Computed values

| formula | symmetry | system | functional | result |
|---|---|---|---|---|
| Ba6MgZnSe8 | R32 | - | DFT (PBEsol) | lowest optical phonon frequency at Γ (imaginary shown as negative) 38.47 cm-1; direction-averaged optical dielectric constant 5.803; polarization-averaged long-wavelength refractive index 2.409 |
| L12 NbRu3 | Pm-3m | -1% uniaxial strain along [001] | r2SCAN meta-GGA | lowest optical phonon frequency at Γ (imaginary shown as negative) 134.6 cm-1 |
| monoclinic dicopper tin trisulfide (Cu2SnS3) | Cc | - | r2SCAN meta-GGA | lowest optical phonon frequency at Γ (imaginary shown as negative) 57.12 cm-1 |
| In2GaAlTe4 | C2 | - | DFT (PBEsol) | lowest optical phonon frequency at Γ (imaginary shown as negative) 23.52 cm-1 |
| cubic cadmium selenide (CdSe) | Fm-3m | -2.4% biaxial strain in the (110) plane | r2SCAN meta-GGA | lowest optical phonon frequency at Γ (imaginary shown as negative) 86.80 cm-1 |
| TaPt8 | I4/mmm | +0.8% uniaxial strain along [100] | r2SCAN meta-GGA | lowest optical phonon frequency at Γ (imaginary shown as negative) 82.62 cm-1 |
| rhombohedral Li6KAsO6 | R-3m | - | DFT (PBEsol) | lowest optical phonon frequency at Γ (imaginary shown as negative) 112.4 cm-1; direction-averaged optical dielectric constant 3.296; lattice thermal conductivity (κxx + κyy + κzz)/3 at 300 K 9.178 W/m-K; 300 K lattice thermal conductivity (LTC) transverse to the c axis 9.199 W/m-K; phonon thermal conductivity along the c-axis at 300 K 9.134 W/m-K; κl,avg (300 K, no isotope scattering) 9.311 W/m-K |
| chalcopyrite InAuTe2 | - | on the lattice of AgInTe2 | r2SCAN meta-GGA | lowest optical phonon frequency at Γ (imaginary shown as negative) 16.32 cm-1 |
| 2H-gold | - | - | DFT-LDA | lowest optical phonon frequency at Γ (imaginary shown as negative) 61.41 cm-1 |
| Hf2Ti2O | P4/mmm | -1% uniaxial strain along [110] | PET-OMAD-S (machine-learned potential) | lowest optical phonon frequency at Γ (imaginary shown as negative) 122.8 cm-1 |
| SnBi4S7 | P-3m1 | +2.4% uniaxial strain along [11-20] | r2SCAN+rVV10 | lowest optical phonon frequency at Γ (imaginary shown as negative) 15.10 cm-1 |
| trigonal Ga3LiSc2 | P3m1 | - | PET-MAD-S 1.6 (machine-learned potential) | lowest optical phonon frequency at Γ (imaginary shown as negative) 125.4 cm-1 |
| tetragonal CuZnCa | P4/nmm | - | DFT (PBEsol) | lowest optical phonon frequency at Γ (imaginary shown as negative) 84.50 cm-1; ρab (phonon-limited, 300 K) 10.24 μΩ-cm; 300 K lattice-scattering resistivity along c 30.71 μΩ-cm; λ 0.348; average distance an electron travels between collisions at 300 K 9.401 nm |
| TiNiGe | Pnma | +1.5% biaxial strain in the (001) plane, other dimensions held | DFT (PBEsol) | lowest optical phonon frequency at Γ (imaginary shown as negative) 105.6 cm-1 |
| rhombohedral CSbO3 | R-3m | on the lattice of CBiO3 | HSE06+D3 | lowest optical phonon frequency at Γ (imaginary shown as negative) -191.4 cm-1 |
| tetragonal Al5PtRu4 | P4/mmm | on the lattice of Co4PtAl5 | HSE06 hybrid DFT | lowest optical phonon frequency at Γ (imaginary shown as negative) 84.22 cm-1 |